Computed values

crystal  symmetry  case  theory  local magnetic moment on Ru [μB]
Ir  Fm-3m  solute Ru on the (111) surface, unreconstructed, with the B step (close-packed, with a triangular microfacet), on the vicinal (332) surface with terraces 12.5 Å wide, one Ru per 8.1 Å of step, with Ru attached to the step as an adatom  DFT-PBEsol  0.9